Calculated properties

1. amorphous phase of In-Ga-Zn-O with 10:1:1 cation stoichiometry, Zn atom (bonded to 4 O; 3.73 Å from the defect) at interstitial H (charge -1; as a hydroxyl; nearest metals In at 2.6 Å, In at 2.6 Å, In at 2.6 Å, In at 2.7 Å and In at 3.4 Å): HSE06 on r2SCAN geometries (remark: such values missed their lab check; a learned potential made the glass; it may ionize in a larger cell; metals trap two of the electrons, and in HSE06 such forms are almost never as stable as charge +1; the sign means little, as η is near 1) ⁶⁷Zn quadrupolar coupling constant C_Q -21.1 MHz
2. pristine cobalt (0001) substrate, C atom (in C2H6N; bonded to 3 H and N; one of 2 alike) of the adsorbed product of the step SiMe3* → SiMe2* + Me* (earlier: SiMe3(NMe2) dissociates at its bond to NMe2), coverage 1.19 × 10¹⁴ cm⁻²: r2SCAN+rVV10 (remark: the product may have lower forms) r(C-H) 1.10 angstrom, r(C-N) 1.47 angstrom, Δz above the uppermost heavy atom of the adsorbate-free surface 2.6 angstrom
3. SiH adsorbed on Si-terminated Mo5Si3(110): rev-vdW-DF2 (remark: this method missed its lab check) formation energy referenced to gas-phase SiH4 and H2 -0.55 eV
4. adsorbed CoH(PF3)3 on CoSi(100) (mixed Co/Si termination, 15.4 Si/nm² preadsorbed), periodic surface cell of 1.56 square nanometres: rev-vdW-DF2 (remark: this method missed its lab check on clean surfaces; the layer is metastable) energy of formation from Co(s), HF(g), PH3(g) and H2(g) -7.25 eV, change in adsorbate binding energy from the clean surface (positive = weakened, negative = strengthened) 0.48 eV